bilayer of boron phosphide on MoSSe (Se-Mo-S from the bottom) with its upper layer shifted 1/6 of the cell's long diagonal from AbA Ab stacking, sites lettered from the bottom, anions in capitals, strained to a common lattice, AbA Bc is at 1/3 | r2SCAN+rVV10 (remark: not checked against measurements) | energy relative to AbA Bc stacking: 27.99 meV per unit cell | interlayer spacing between the facing atomic planes: 3.555 Å | electrostatic potential step (vacuum above minus below): -594.5 mV